Computed values

* amorphous HfO2 with 6.7 OH per nm², reaction O-H* + Mo(NMe2)4 → O-Mo(NMe2)3* + HNMe2 (Mo(NMe2)4 = tetrakis(dimethylamido)molybdenum), 1.19 nm² cell, gas at 10 Pa: transition-state theory on optB88-vdW//r²SCAN+rVV10 (remark: r2SCAN+rVV10 missed its lab check on sticking probabilities; a spin crossing wasn't calculated; a structure isn't fully relaxed; its electronic state is in doubt; one patch of a glass that a learned potential made; the path was followed in a higher electronic state) Arrhenius E_a of the reaction from the adsorbed state at 250 °C 0.11 eV, log k (base 10, k in s⁻¹) for the surface reaction from the adsorbed state at 250 °C 12.2
* clean TiN(100) surface, reaction C2H5S* → C2H4 + S* + H* at a full inhibitor layer of ethanethiol (bound by EtSH → C2H5S* + ½ H2; 5.0 per nm²), surface cell area 1.78 nm²: transition-state theory on optB88-vdW//r²SCAN+rVV10 (remark: r2SCAN+rVV10 missed its lab check on layers' densities and losses; with estimated vibrations) decadic logarithm of the rate constant for the forward step in s⁻¹ at 250 °C -8.0